| Crystal | Space group | System | Method | Distance from the B atom to its nearest neighbour, Zn (charge -1) [Å] | Displacement of the B atom from the lattice site (charge -1) [Å] | Distance from the B atom to its nearest neighbour, Zn (charge -2) [Å] | Displacement of the B atom from the lattice site (charge -2) [Å] |
|---|---|---|---|---|---|---|---|
| cubic ordered ZnSe<sub>0.25</sub>S<sub>0.75</sub> | P-43m | boron replacing selenium, atomically ordered alloy | HSE06 hybrid DFT | 2.10 | 0.00 | 2.03 | 0.01 |